Computed values

Q: What does HSE06 give for TlBH4 [Imm2]?
A: The calculated least direct gap is 4.81 eV, the calculated band gap with spin-orbit coupling is 3.96 eV and the calculated least direct gap with spin-orbit coupling is 4.43 eV.